First-principles data

## tetragonal CeCo9Si4 [I4/mcm]
DFT (r2SCAN) results
number of 5d electrons per cerium atom in filled states: 2.6
DOS-weighted average of E − E<sub>F</sub> over occupied Ce 5d states: -3.11 eV
number of 4f electrons per cerium atom in filled states: 1.0
DOS-weighted average of E − E<sub>F</sub> over occupied Ce 4f states: -1.03 eV
number of 3d electrons per cobalt atom in filled states: 7.9
DOS-weighted average of E − E<sub>F</sub> over occupied Co 3d states: -2.54 eV

## orthorhombic BaIn<sub>2</sub>Al [No. 63]
DFT (r2SCAN) results
number of 3p electrons per aluminum atom in filled states: 2.3
DOS-weighted average of E − E<sub>F</sub> over occupied Al 3p states: -3.14 eV

## K3NaAg2H6 [P-3m1]
DFT (r2SCAN) results
number of 3p electrons per potassium atom in filled states: 6.0
K 3p-band center vs. VBM (occupied states): -13.54 eV
number of 4d electrons per silver atom in filled states: 9.8
Ag 4d-band center vs. VBM (occupied states): -3.31 eV
number of 1s electrons per hydrogen atom in filled states: 1.5
H 1s-band center vs. VBM (occupied states): -2.04 eV

## Y2IrPt3Ge4 [P-4m2]
DFT (r2SCAN) results
number of 4d electrons per yttrium atom in filled states: 2.0
DOS-weighted average of E − E<sub>F</sub> over occupied Y 4d states: -2.88 eV
number of 5d electrons per iridium atom in filled states: 8.1
DOS-weighted average of E − E<sub>F</sub> over occupied Ir 5d states: -3.31 eV
number of 5d electrons per platinum atom in filled states: 8.9
DOS-weighted average of E − E<sub>F</sub> over occupied Pt 5d states: -4.29 eV

## hexagonal CeIr<sub>3</sub>B<sub>2</sub> [No. 191]
DFT (r2SCAN) results
number of 2p electrons per boron atom in filled states: 2.5
DOS-weighted average of E − E<sub>F</sub> over occupied B 2p states: -5.17 eV

## hexagonal BeO [No. 176]
DFT (r2SCAN) results
number of 2p electrons per oxygen atom in filled states: 5.0
O 2p-band center vs. VBM (occupied states): -2.30 eV

## orthorhombic Mo<sub>2</sub>Pd<sub>3</sub>Pt [No. 25]
DFT (r2SCAN) results
number of 4d electrons per molybdenum atom in filled states: 5.1
DOS-weighted average of E − E<sub>F</sub> over occupied Mo 4d states: -2.84 eV
number of 4d electrons per palladium atom in filled states: 9.2
DOS-weighted average of E − E<sub>F</sub> over occupied Pd 4d states: -3.63 eV
number of 5d electrons per platinum atom in filled states: 8.8
DOS-weighted average of E − E<sub>F</sub> over occupied Pt 5d states: -4.08 eV

## orthorhombic Li<sub>2</sub>VTeO<sub>6</sub> [No. 34]
DFT (r2SCAN) results
number of 2p electrons per oxygen atom in filled states: 5.0
O 2p-band center vs. VBM (occupied states): -3.96 eV